When Si: silicon with 1 F, 3 Si and 1 H added, in charge state +2, structure b0f076 is calculated with PBEsol, the E − E_start is 0.42 eV.